Simulation summary

| Formula | Space group | Case | Functional | Result |
|---|---|---|---|---|
| B2 RbBr | - | - | TDDFT on the F centre (PBE0, in an embedded cluster) | mean F-center absorption energy (TDDFT) 2.36 eV; photon energy hν of the lowest F-centre band component (TDDFT) 2.36 eV; F-band splitting from TDDFT 0.00 eV |
| Y6Ni23 | R3m | (0001) surface | r2SCAN meta-GGA | surface energy per unit area 1.59 J/m2 |
| Ir3Pt2Bi2Sb4(0001) surface | P-3m1 | - | r²SCAN+D4 | WF 4.10 eV |
| anti-Ruddlesden-Popper Sr4P2O | I4/mmm | - | r2SCAN meta-GGA | crystallographic density Dx 3.85 g/cc; decomposition energy (negative if stable) -30 meV/atom; cohesive energy 4.18 eV atom⁻¹ |